Calculated properties

Formula  Space group  Method  Remark  Highest Γ-point phonon frequency [1/cm]
trigonal Al1 In1 N4 Sc2  P3m1  DFT-r2SCAN  without LO-TO splitting  756